First-principles data

| Crystal | Symmetry | System | Functional | Remark | Total energy with respect to the R3m configuration with 25% unlike-atom pairs [meV/atom] |
|---|---|---|---|---|---|
| Cd2STe | R3m | R3m order with 38% unlike pairs | hybrid DFT (HSE06) | - | 0.675 |
| InGaP2 | R3m | R3m order with 38% unlike pairs | hybrid DFT (HSE06) | doubtful: it includes the strain energy of another functional's geometry | 0.484 |
| rhombohedral Mg$_{2}$Hg$_{2}$ZnTe$_{5}$ | No. 160 | ordered, space group R3m, 0% unlike pairs | DFT (PBEsol) | - | 0.835 |